Computed values

compound & symmetry & system & functional & remark & surface energy [J/m2] \\
\hline
LiPt2Al & Fm-3m & (210) surface & DFT-r2SCAN & - & 1.66 \\
BaW2O6 & C2/m & (001) surface & r²SCAN+U & - & 0.71 \\
hexagonal ScCuBe$_3$Zn & P$\bar{6}$m2, hexagonal & (10$\bar{1}$1) surface & DFT-r2SCAN & - & 2.04 \\
monoclinic Ba$_2$Si$_3$O$_8$ & P2$_1$, monoclinic & (100) surface & DFT-r2SCAN & - & 0.81 \\
tetragonal MgFe$_2$Ir$_4$Be & I4$_1$/amd, tetragonal & (101) surface & DFT-r2SCAN & - & 2.53 \\
cubic Li$_3$Sn & Fm$\bar{3}$m, cubic & (111) surface & DFT-r2SCAN & - & 0.62 \\
CaFe3O(PO4)3 & P21/m & (100) surface & r²SCAN+U & - & 0.73 \\
cubic KBaScMoO$_6$ & F$\bar{4}$3m, cubic & (210) surface & DFT-r2SCAN & - & 1.15 \\
rhombohedral YRh$_3$ & R$\bar{3}$m, rhombohedral & (01$\bar{1}$8) surface & DFT-r2SCAN & - & 1.95 \\
monoclinic GaSi$_4$C$_4$N & C2, monoclinic & (10$\bar{2}$) surface & DFT-r2SCAN & - & 2.90 \\
orthorhombic Ca$_2$NiSi$_3$ & Fmmm, orthorhombic & (012) surface, treated as non-magnetic & DFT-r2SCAN & - & 1.10 \\
rhombohedral B$_2$SO$_6$ & R32, rhombohedral & (01$\bar{1}$1) surface & r²SCAN+rVV10 & perhaps lowered by a distortion & 0.12 \\
monoclinic Ir$_4$Si$_3$As$_2$Te$_3$ & Pc, monoclinic & (011) surface & r²SCAN+rVV10 & may be polar & 1.71 \\
hexagonal Ta$_2$Co$_3$Ga & P6$_3$/mmc, hexagonal & (20$\bar{2}$1) surface & DFT-r2SCAN & - & 2.64 \\
orthorhombic LaBiSb & Cmcm, orthorhombic & (010) surface & r²SCAN+D4 & - & 0.42 \\
hexagonal YZrWOs$_3$ & P6$_3$mc, hexagonal & (11$\bar{2}$2) surface & DFT-r2SCAN & - & 2.51 \\
cubic PbZn$_{26}$Te$_{27}$ & F$\bar{4}$3m, cubic & (110) surface & r²SCAN+rVV10 & - & 0.38 \\
orthorhombic HfV$_2$N$_3$ & Immm, orthorhombic & (001) surface & DFT-r2SCAN & - & 1.52 \\
monoclinic MgMnO$_3$ & C2/m, monoclinic & (60$\bar{1}$) surface & DFT-r2SCAN & may be polar & 1.19 \\
orthorhombic Au$_2$CuAl & Pmm2, orthorhombic & (111) surface & DFT-PBEsol & - & 1.15 \\
trigonal TbYSb$_2$ & P$\bar{3}$m1, trigonal & (01$\bar{1}$1) surface & r²SCAN+rVV10 & - & 1.14 \\
tetragonal Mg$_2$SeF$_2$ & I4$_1$/amd, tetragonal & (116) surface & DFT-r2SCAN & - & 0.50 \\
LiRe2Al & F-43m & (331) surface & DFT-r2SCAN & - & 2.44 \\
tetragonal RbIn$_4$As$_3$Te$_2$ & P$\bar{4}$m2, tetragonal & (001) surface & DFT-r2SCAN & - & 0.26 \\